Simulation summary

monoclinic BeZnTeS (No. 8) by PET-MAD-S 1.6 (machine-learned potential) → ΔHf -0.74 eV atom⁻¹
RuCo2Rh3Al6 (Pmm2) by DFT-r2SCAN → ΔHf -0.90 eV atom⁻¹
monoclinic Fe2Co4Pd3Pt3 (No. 8) by SevenNet-l3i5 (machine-learned potential) → ΔHf 0.03 eV atom⁻¹
tetragonal Hf8Ti4Os3Ru (No. 139) by DFT-PBEsol → ΔHf -0.27 eV atom⁻¹
tetragonal ordered Mg0.6Hg0.4Se (No. 119) by DFT-PBEsol → ΔHf -0.80 eV atom⁻¹
CsSnSbBr6 (P312) by DFT-PBEsol → ΔHf -1.08 eV atom⁻¹
YNbN2 (Pnma) by AM05 (remark: doubtful: it includes the strain energy of another functional's geometry) → ΔHf -1.71 eV atom⁻¹
orthorhombic Pd5Sn (No. 65) by DFT (LDA) (remark: doubtful: it includes the strain energy of another functional's geometry) → ΔHf -0.35 eV atom⁻¹
monoclinic ordered In0.5Ga0.5Te0.5S0.5 (No. 6) by DFT (LDA) (remark: doubtful: it includes the strain energy of another functional's geometry) → ΔHf -0.40 eV atom⁻¹
monoclinic Au6In2Bi3Sb (No. 6) by DFT-PBEsol → ΔHf -0.12 eV atom⁻¹
orthorhombic Cs2AlH3F2 (No. 38) by DFT-HSE06 → ΔHf -1.49 eV atom⁻¹
tetragonal Pd7BiTe2 (No. 139) by DFT-HSE06 (remark: doubtful: it includes the strain energy of another functional's geometry) → ΔHf -0.45 eV atom⁻¹
monoclinic Rh2In9 (No. 14) by DFT-HSE06 (remark: doubtful: it includes the strain energy of another functional's geometry) → ΔHf -0.33 eV atom⁻¹
trigonal RbLiSnCl6 (No. 149) by DFT-PBEsol → ΔHf -1.46 eV atom⁻¹
rhombohedral cadmium cyanamide (No. 166) by PET-OMAD-S (machine-learned potential) → ΔHf 0.03 eV atom⁻¹
orthorhombic BaSbO2Cl (No. 63) by r2SCAN+D3(BJ) → ΔHf -2.38 eV atom⁻¹
monoclinic ordered Hf0.5Zr0.5S2 (No. 15) by PET-OMAD-S+D3(BJ) (machine-learned potential) → ΔHf -1.71 eV atom⁻¹
orthorhombic Sc4SnBi (No. 74) by DFT-PBEsol → ΔHf -0.63 eV atom⁻¹
cubic Cs2KIrF6 (No. 225) by r2SCAN+SOC → ΔHf -2.57 eV atom⁻¹
AuTlSb (Pna21) by optB88-vdW (remark: doubtful: it includes the strain energy of another functional's geometry) → ΔHf -0.08 eV atom⁻¹
monoclinic Ag4Al2Ga (No. 6) by BEEF-vdW (remark: doubtful: it includes the strain energy of another functional's geometry) → ΔHf 0.02 eV atom⁻¹
FeCo2Ni2 (I4mm) by DFT-r2SCAN → ΔHf -0.03 eV atom⁻¹
monoclinic Ti2NiAs (No. 11) by DFT (LDA) (remark: doubtful: it includes the strain energy of another functional's geometry) → ΔHf -0.74 eV atom⁻¹
V6Ga2C (I4/mmm) by r2SCAN+SOC (remark: doubtful: it includes the strain energy of another functional's geometry) → ΔHf -0.35 eV atom⁻¹
monoclinic Ta2ZnCl6 (No. 12) by r2SCAN+D3(BJ) → ΔHf -1.20 eV atom⁻¹
hexagonal Hf3Cr3AsP2 (No. 189) by r2SCAN+rVV10 → ΔHf -0.78 eV atom⁻¹
tetragonal AgZn2AlS4 (No. 121) by r2SCAN-L → ΔHf -0.91 eV atom⁻¹
tetragonal VRuGa (No. 107) by DFT-r2SCAN → ΔHf -0.39 eV atom⁻¹
tetragonal Zr4AuGe (No. 124) by DFT (LDA) (remark: doubtful: it includes the strain energy of another functional's geometry) → ΔHf -0.57 eV atom⁻¹
rhombohedral SrNiF6 (No. 166) by r2SCAN-L (remark: doubtful: it includes the strain energy of another functional's geometry) → ΔHf -2.60 eV atom⁻¹
rhombohedral ordered ZnTe0.75Se0.25 (No. 166) by PBEsol+D3 (remark: doubtful: it includes the strain energy of another functional's geometry) → ΔHf -0.30 eV atom⁻¹
tetragonal TiTaIn2 (No. 123) by DFT-PBEsol → ΔHf -0.05 eV atom⁻¹